Relaxed structures from a DFT study of Ir(acac)(CO)2 adsorbed on Ir(211) precovered with 2.2 B per nm²

They can include metastable forms and reference structures, such as a clean host or a free molecule. Learned potentials proposed many of the starting structures, and made any amorphous part.

A slab (B4C7H7Ir121O4), relaxed in rev-vdW-DF2 with the first 60 atoms held:
143
Lattice="13.643 0 0 -2.7286 13.3674 0 0 0 25" pbc="T T F"
Ir 6.822 0 6
Ir -0.273 1.337 6
Ir 6.276 2.674 6
Ir -0.819 4.01 6
Ir 5.73 5.347 6
Ir -1.364 6.684 6
Ir 5.184 8.02 6
Ir -1.91 9.357 6
Ir 4.639 10.694 6
Ir -2.456 12.031 6
Ir 2.183 0.446 6.788
Ir 8.732 1.782 6.788
Ir 1.637 3.119 6.788
Ir 8.186 4.456 6.788
Ir 1.091 5.792 6.788
Ir 7.64 7.129 6.788
Ir 0.546 8.466 6.788
Ir 7.094 9.803 6.788
Ir 0 11.139 6.788
Ir 6.549 12.476 6.788
Ir 11.187 0.891 7.575
Ir 4.093 2.228 7.575
Ir 10.642 3.565 7.575
Ir 3.547 4.901 7.575
Ir 10.096 6.238 7.575
Ir 3.002 7.575 7.575
Ir 9.55 8.912 7.575
Ir 2.456 10.248 7.575
Ir 9.004 11.585 7.575
Ir 1.91 12.922 7.575
Ir 0 0 8.363
Ir 6.549 1.337 8.363
Ir -0.546 2.674 8.363
Ir 6.003 4.01 8.363
Ir -1.091 5.347 8.363
Ir 5.457 6.684 8.363
Ir -1.637 8.02 8.363
Ir 4.912 9.357 8.363
Ir -2.183 10.694 8.363
Ir 4.366 12.031 8.363
Ir 9.004 0.446 9.151
Ir 1.91 1.782 9.151
Ir 8.459 3.119 9.151
Ir 1.364 4.456 9.151
Ir 7.913 5.792 9.151
Ir 0.819 7.129 9.151
Ir 7.367 8.466 9.151
Ir 0.273 9.803 9.151
Ir 6.822 11.139 9.151
Ir -0.273 12.476 9.151
Ir 4.366 0.891 9.938
Ir 10.914 2.228 9.938
Ir 3.82 3.565 9.938
Ir 10.369 4.901 9.938
Ir 3.274 6.238 9.938
Ir 9.823 7.575 9.938
Ir 2.729 8.912 9.938
Ir 9.277 10.248 9.938
Ir 2.183 11.585 9.938
Ir 8.732 12.922 9.938
Ir 13.346 1.333 10.707
Ir 6.24 2.675 10.704
Ir 12.795 4.01 10.704
Ir 5.7 5.339 10.708
Ir 12.25 6.677 10.706
Ir 5.157 8.016 10.707
Ir 11.708 9.354 10.706
Ir 4.601 10.68 10.696
Ir 11.158 12.025 10.701
Ir 4.068 13.364 10.709
Ir 2.149 0.435 11.479
Ir 8.693 1.771 11.472
Ir 1.599 3.105 11.461
Ir 8.149 4.448 11.45
Ir 1.054 5.787 11.458
Ir 7.595 7.124 11.476
Ir 0.504 8.464 11.475
Ir 7.053 9.793 11.471
Ir -0.033 11.14 11.474
Ir 6.511 12.472 11.47
Ir 11.171 0.89 12.236
Ir 2.983 7.584 12.238
Ir 9.529 8.906 12.237
Ir 4.092 2.197 12.296
Ir 10.64 3.563 12.26
Ir 3.549 4.887 12.259
Ir 10.094 6.238 12.259
Ir 2.432 10.278 12.297
Ir 9.005 11.586 12.262
Ir 1.899 12.922 12.258
Ir 6.583 1.369 13.143
Ir 5.995 4.002 13.118
Ir 12.547 5.343 13.136
Ir 4.401 12.016 13.139
Ir -0.537 2.708 13.159
Ir 5.507 6.654 13.182
Ir -1.603 7.981 13.17
Ir 4.942 9.39 13.17
Ir -2.151 10.738 13.182
Ir -2.674 13.349 13.193
Ir 9.033 0.45 13.821
Ir 1.914 1.809 13.793
Ir 8.434 3.139 13.784
Ir 1.329 4.459 13.772
Ir 7.903 5.76 13.783
Ir 0.815 7.107 13.796
Ir 7.392 8.473 13.82
Ir 0.257 9.791 13.786
Ir 6.8 11.138 13.784
Ir -0.268 12.475 13.807
B 12.632 1.197 14.529
Ir 3.712 3.601 14.507
Ir 10.276 4.882 14.507
Ir 3.194 6.18 14.543
B 4.472 7.856 14.529
B 11.001 9.197 14.521
Ir 10.821 2.254 14.557
Ir 9.75 7.513 14.555
Ir 2.647 8.868 14.551
Ir 9.197 10.275 14.558
Ir 8.669 12.864 14.56
B 3.494 13.251 14.589
Ir 4.289 0.993 14.684
Ir 2.147 11.468 14.681
C 4.056 0.957 16.617
C 1.913 11.417 16.616
Ir 3.101 13.166 16.567
H 8.332 3.506 17.09
H 6.89 10.766 17.077
O 6.725 1.444 17.349
O 4.568 12.002 17.351
O 3.456 1.264 17.585
O 1.474 10.902 17.582
C 7.965 1.504 17.712
C 5.733 12.432 17.714
C 8.828 0.41 17.842
C 8.438 2.896 18.003
C 6.714 11.338 18.004
H 9.855 0.62 18.136
H 9.482 2.917 18.333
H 7.67 11.726 18.372
H 6.283 10.641 18.737
H 7.795 3.35 18.772

A slab (B4C7H7Ir121O4), relaxed in rev-vdW-DF2 with the first 60 atoms held:
143
Lattice="13.643 0 0 -2.7286 13.3674 0 0 0 25" pbc="T T F"
Ir 6.822 0 6
Ir -0.273 1.337 6
Ir 6.276 2.674 6
Ir -0.819 4.01 6
Ir 5.73 5.347 6
Ir -1.364 6.684 6
Ir 5.184 8.02 6
Ir -1.91 9.357 6
Ir 4.639 10.694 6
Ir -2.456 12.031 6
Ir 2.183 0.446 6.788
Ir 8.732 1.782 6.788
Ir 1.637 3.119 6.788
Ir 8.186 4.456 6.788
Ir 1.091 5.792 6.788
Ir 7.64 7.129 6.788
Ir 0.546 8.466 6.788
Ir 7.094 9.803 6.788
Ir 0 11.139 6.788
Ir 6.549 12.476 6.788
Ir 11.187 0.891 7.575
Ir 4.093 2.228 7.575
Ir 10.642 3.565 7.575
Ir 3.547 4.901 7.575
Ir 10.096 6.238 7.575
Ir 3.002 7.575 7.575
Ir 9.55 8.912 7.575
Ir 2.456 10.248 7.575
Ir 9.004 11.585 7.575
Ir 1.91 12.922 7.575
Ir 0 0 8.363
Ir 6.549 1.337 8.363
Ir -0.546 2.674 8.363
Ir 6.003 4.01 8.363
Ir -1.091 5.347 8.363
Ir 5.457 6.684 8.363
Ir -1.637 8.02 8.363
Ir 4.912 9.357 8.363
Ir -2.183 10.694 8.363
Ir 4.366 12.031 8.363
Ir 9.004 0.446 9.151
Ir 1.91 1.782 9.151
Ir 8.459 3.119 9.151
Ir 1.364 4.456 9.151
Ir 7.913 5.792 9.151
Ir 0.819 7.129 9.151
Ir 7.367 8.466 9.151
Ir 0.273 9.803 9.151
Ir 6.822 11.139 9.151
Ir -0.273 12.476 9.151
Ir 4.366 0.891 9.938
Ir 10.914 2.228 9.938
Ir 3.82 3.565 9.938
Ir 10.369 4.901 9.938
Ir 3.274 6.238 9.938
Ir 9.823 7.575 9.938
Ir 2.729 8.912 9.938
Ir 9.277 10.248 9.938
Ir 2.183 11.585 9.938
Ir 8.732 12.922 9.938
Ir 13.339 1.333 10.708
Ir 6.246 2.671 10.708
Ir 12.794 4.009 10.704
Ir 5.705 5.34 10.708
Ir 12.248 6.671 10.702
Ir 5.162 8.017 10.706
Ir 11.707 9.352 10.709
Ir 4.607 10.685 10.701
Ir 11.149 12.03 10.698
Ir 4.066 13.363 10.704
Ir 2.137 0.437 11.475
Ir 8.69 1.77 11.467
Ir 1.595 3.109 11.458
Ir 8.151 4.454 11.453
Ir 1.054 5.788 11.464
Ir 7.606 7.13 11.479
Ir 0.51 8.459 11.47
Ir 7.065 9.788 11.475
Ir -0.04 11.131 11.469
Ir 6.507 12.464 11.475
Ir 11.166 0.875 12.239
Ir 2.989 7.57 12.236
Ir 1.896 12.92 12.236
Ir 4.084 2.229 12.262
Ir 10.638 3.581 12.26
Ir 3.552 4.906 12.261
Ir 10.089 6.268 12.293
Ir 9.529 8.904 12.255
Ir 2.447 10.245 12.262
Ir 9.008 11.552 12.298
Ir 5.984 4.003 13.121
Ir -1.084 5.352 13.129
Ir -1.598 7.986 13.14
Ir -2.158 10.733 13.14
Ir 6.578 1.371 13.178
Ir -0.528 2.714 13.159
Ir 5.51 6.655 13.191
Ir 4.945 9.389 13.181
Ir 4.397 12.015 13.168
Ir -2.671 13.34 13.181
Ir 9.018 0.459 13.812
Ir 1.909 1.805 13.797
Ir 8.426 3.129 13.775
Ir 1.345 4.452 13.78
Ir 7.908 5.757 13.78
Ir 0.826 7.124 13.804
Ir 7.375 8.467 13.811
Ir 0.253 9.793 13.794
Ir 6.803 11.139 13.781
Ir -0.246 12.473 13.812
B 12.651 1.209 14.522
Ir 10.822 2.256 14.543
Ir 3.726 3.558 14.508
Ir 10.284 4.834 14.506
B 4.454 7.864 14.533
B 3.361 13.222 14.535
Ir 4.281 0.912 14.556
Ir 3.198 6.183 14.556
Ir 2.643 8.928 14.556
B 11.141 9.228 14.582
Ir 2.118 11.528 14.56
Ir 8.652 12.923 14.554
Ir 9.784 7.448 14.681
Ir 9.199 10.337 14.681
C 9.564 7.389 16.615
Ir 10.749 9.146 16.561
C 8.97 10.289 16.617
H 0.975 6.831 17.052
H -0.274 12.811 17.052
O -1.425 7.986 17.344
O -2.006 10.794 17.344
O 9.134 6.871 17.583
O 8.366 10.591 17.583
C -0.266 8.419 17.721
C -0.771 10.857 17.721
C 0.094 9.765 17.862
C 0.721 7.328 18.004
C -0.299 12.251 18.003
H 1.115 9.976 18.172
H 1.64 7.71 18.461
H 0.701 12.267 18.451
H 0.261 6.569 18.653
H -1.017 12.761 18.66

A slab (B4C7H7Ir121O4), relaxed in rev-vdW-DF2 with the first 60 atoms held:
143
Lattice="13.643 0 0 -2.7286 13.3674 0 0 0 25" pbc="T T F"
Ir 6.822 0 6
Ir -0.273 1.337 6
Ir 6.276 2.674 6
Ir -0.819 4.01 6
Ir 5.73 5.347 6
Ir -1.364 6.684 6
Ir 5.184 8.02 6
Ir -1.91 9.357 6
Ir 4.639 10.694 6
Ir -2.456 12.031 6
Ir 2.183 0.446 6.788
Ir 8.732 1.782 6.788
Ir 1.637 3.119 6.788
Ir 8.186 4.456 6.788
Ir 1.091 5.792 6.788
Ir 7.64 7.129 6.788
Ir 0.546 8.466 6.788
Ir 7.094 9.803 6.788
Ir 0 11.139 6.788
Ir 6.549 12.476 6.788
Ir 11.187 0.891 7.575
Ir 4.093 2.228 7.575
Ir 10.642 3.565 7.575
Ir 3.547 4.901 7.575
Ir 10.096 6.238 7.575
Ir 3.002 7.575 7.575
Ir 9.55 8.912 7.575
Ir 2.456 10.248 7.575
Ir 9.004 11.585 7.575
Ir 1.91 12.922 7.575
Ir 0 0 8.363
Ir 6.549 1.337 8.363
Ir -0.546 2.674 8.363
Ir 6.003 4.01 8.363
Ir -1.091 5.347 8.363
Ir 5.457 6.684 8.363
Ir -1.637 8.02 8.363
Ir 4.912 9.357 8.363
Ir -2.183 10.694 8.363
Ir 4.366 12.031 8.363
Ir 9.004 0.446 9.151
Ir 1.91 1.782 9.151
Ir 8.459 3.119 9.151
Ir 1.364 4.456 9.151
Ir 7.913 5.792 9.151
Ir 0.819 7.129 9.151
Ir 7.367 8.466 9.151
Ir 0.273 9.803 9.151
Ir 6.822 11.139 9.151
Ir -0.273 12.476 9.151
Ir 4.366 0.891 9.938
Ir 10.914 2.228 9.938
Ir 3.82 3.565 9.938
Ir 10.369 4.901 9.938
Ir 3.274 6.238 9.938
Ir 9.823 7.575 9.938
Ir 2.729 8.912 9.938
Ir 9.277 10.248 9.938
Ir 2.183 11.585 9.938
Ir 8.732 12.922 9.938
Ir 13.345 1.332 10.709
Ir 6.248 2.67 10.71
Ir 12.79 4.013 10.701
Ir 5.703 5.339 10.706
Ir 12.248 6.676 10.707
Ir 5.159 8.017 10.704
Ir 11.703 9.351 10.707
Ir 4.606 10.689 10.702
Ir 11.153 12.018 10.697
Ir 4.07 13.365 10.706
Ir 2.143 0.439 11.473
Ir 8.702 1.768 11.478
Ir 1.599 3.11 11.456
Ir 8.154 4.444 11.453
Ir 1.053 5.786 11.465
Ir 7.597 7.124 11.468
Ir 0.502 8.457 11.471
Ir 7.052 9.799 11.474
Ir -0.042 11.131 11.471
Ir 6.514 12.479 11.475
Ir 2.985 7.57 12.234
Ir 9.523 8.919 12.238
Ir 1.899 12.922 12.236
Ir 11.167 0.891 12.256
Ir 4.095 2.227 12.263
Ir 10.645 3.535 12.293
Ir 3.547 4.901 12.258
Ir 10.1 6.222 12.261
Ir 2.443 10.247 12.264
Ir 8.996 11.617 12.297
Ir -0.531 2.701 13.13
Ir 5.983 4.01 13.12
Ir -1.082 5.339 13.128
Ir -2.68 13.347 13.149
Ir 6.588 1.379 13.187
Ir 5.497 6.657 13.182
Ir -1.592 7.978 13.171
Ir 4.933 9.381 13.17
Ir -2.152 10.744 13.17
Ir 4.411 12.012 13.18
Ir 9.012 0.447 13.81
Ir 1.913 1.804 13.799
Ir 8.438 3.149 13.782
Ir 1.344 4.445 13.781
Ir 7.89 5.77 13.775
Ir 0.826 7.12 13.804
Ir 7.385 8.459 13.812
Ir 0.253 9.794 13.79
Ir 6.805 11.128 13.78
Ir -0.246 12.48 13.813
Ir 3.728 3.556 14.509
Ir 10.264 4.93 14.507
Ir 9.751 7.513 14.542
B 4.447 7.861 14.531
B 11.028 9.193 14.518
B 3.366 13.224 14.535
Ir 4.285 0.914 14.56
B 12.767 1.218 14.585
Ir 3.196 6.18 14.555
Ir 2.64 8.928 14.555
Ir 9.206 10.212 14.554
Ir 2.12 11.531 14.557
Ir 10.827 2.327 14.684
Ir 8.694 12.806 14.679
Ir 12.377 1.137 16.564
C 10.601 2.298 16.617
C 8.456 12.76 16.615
H -0.121 12.173 17.037
H 1.376 4.778 17.055
O -0.359 2.774 17.347
O -2.539 13.327 17.347
O 10.005 2.606 17.587
O 8.013 12.245 17.579
C 1.355 0.378 17.72
C 0.88 2.822 17.719
C 1.732 1.719 17.857
C 1.367 4.21 18.001
C -0.398 12.643 17.998
H 2.757 1.919 18.163
H 2.376 4.215 18.43
H 0.512 13.007 18.488
H -0.877 11.867 18.611
H 0.666 4.72 18.677

A slab (B4C7H7Ir121O4), relaxed in rev-vdW-DF2 with the first 60 atoms held:
143
Lattice="13.643 0 0 -2.7286 13.3674 0 0 0 25" pbc="T T F"
Ir 6.822 0 6
Ir -0.273 1.337 6
Ir 6.276 2.674 6
Ir -0.819 4.01 6
Ir 5.73 5.347 6
Ir -1.364 6.684 6
Ir 5.184 8.02 6
Ir -1.91 9.357 6
Ir 4.639 10.694 6
Ir -2.456 12.031 6
Ir 2.183 0.446 6.788
Ir 8.732 1.782 6.788
Ir 1.637 3.119 6.788
Ir 8.186 4.456 6.788
Ir 1.091 5.792 6.788
Ir 7.64 7.129 6.788
Ir 0.546 8.466 6.788
Ir 7.094 9.803 6.788
Ir 0 11.139 6.788
Ir 6.549 12.476 6.788
Ir 11.187 0.891 7.575
Ir 4.093 2.228 7.575
Ir 10.642 3.565 7.575
Ir 3.547 4.901 7.575
Ir 10.096 6.238 7.575
Ir 3.002 7.575 7.575
Ir 9.55 8.912 7.575
Ir 2.456 10.248 7.575
Ir 9.004 11.585 7.575
Ir 1.91 12.922 7.575
Ir 0 0 8.363
Ir 6.549 1.337 8.363
Ir -0.546 2.674 8.363
Ir 6.003 4.01 8.363
Ir -1.091 5.347 8.363
Ir 5.457 6.684 8.363
Ir -1.637 8.02 8.363
Ir 4.912 9.357 8.363
Ir -2.183 10.694 8.363
Ir 4.366 12.031 8.363
Ir 9.004 0.446 9.151
Ir 1.91 1.782 9.151
Ir 8.459 3.119 9.151
Ir 1.364 4.456 9.151
Ir 7.913 5.792 9.151
Ir 0.819 7.129 9.151
Ir 7.367 8.466 9.151
Ir 0.273 9.803 9.151
Ir 6.822 11.139 9.151
Ir -0.273 12.476 9.151
Ir 4.366 0.891 9.938
Ir 10.914 2.228 9.938
Ir 3.82 3.565 9.938
Ir 10.369 4.901 9.938
Ir 3.274 6.238 9.938
Ir 9.823 7.575 9.938
Ir 2.729 8.912 9.938
Ir 9.277 10.248 9.938
Ir 2.183 11.585 9.938
Ir 8.732 12.922 9.938
Ir 13.345 1.334 10.71
Ir 6.249 2.674 10.709
Ir 12.797 4.007 10.706
Ir 5.702 5.34 10.711
Ir 12.251 6.677 10.703
Ir 5.157 8.016 10.704
Ir 11.707 9.352 10.705
Ir 4.602 10.685 10.695
Ir 11.158 12.028 10.7
Ir 4.065 13.361 10.705
Ir 2.141 0.45 11.499
Ir 8.686 1.77 11.478
Ir 1.603 3.099 11.484
Ir 8.155 4.449 11.451
Ir 1.059 5.779 11.46
Ir 7.593 7.121 11.476
Ir 0.504 8.456 11.465
Ir 7.055 9.791 11.468
Ir -0.038 11.139 11.466
Ir 6.507 12.471 11.471
Ir 11.164 0.889 12.236
Ir 2.99 7.554 12.236
Ir 9.527 8.904 12.235
Ir 4.098 2.236 12.254
Ir 10.641 3.565 12.261
Ir 3.556 4.885 12.285
Ir 10.097 6.238 12.261
Ir 2.437 10.253 12.259
Ir 9.007 11.585 12.261
Ir 1.896 12.947 12.275
Ir 5.994 4.005 13.121
Ir 12.543 5.348 13.133
Ir 4.423 11.995 13.15
Ir 6.574 1.377 13.171
Ir -0.525 2.708 13.171
Ir 5.51 6.656 13.184
Ir -1.604 7.985 13.17
Ir 4.944 9.38 13.164
Ir -2.16 10.731 13.173
Ir -2.675 13.347 13.189
Ir 9.031 0.448 13.82
Ir 1.934 1.805 13.818
Ir 8.436 3.142 13.786
Ir 1.312 4.491 13.774
Ir 7.907 5.761 13.783
Ir 0.815 7.127 13.799
Ir 7.396 8.47 13.82
Ir 0.247 9.784 13.782
Ir 6.808 11.127 13.781
Ir -0.263 12.438 13.808
B 12.621 1.193 14.522
Ir 10.28 4.881 14.508
Ir 3.186 6.233 14.547
B 4.472 7.877 14.534
Ir 2.642 8.925 14.54
B 11.003 9.196 14.525
B 3.387 13.186 14.465
Ir 10.817 2.253 14.556
Ir 3.752 3.62 14.592
Ir 9.754 7.513 14.556
Ir 9.201 10.274 14.559
Ir 2.122 11.493 14.558
Ir 8.664 12.862 14.556
Ir 4.298 0.861 14.701
Ir 2.594 2.057 16.409
C 3.91 3.71 16.529
H 12.393 4.548 16.583
C 4.226 0.838 16.674
H 10.326 12.103 16.95
O 1.152 3.343 16.995
O 1.536 0.507 17.177
C -0.032 3.022 17.412
O 4.35 4.19 17.511
C 0.306 0.555 17.569
C 12.698 4.194 17.587
O 4.722 0.439 17.667
C 13.171 1.719 17.666
C 10.632 12.587 17.899
H 12.144 1.601 18.007
H -0.41 5.021 18.072
H 11.797 3.935 18.155
H -2.255 11.943 18.366
H 9.747 12.673 18.541
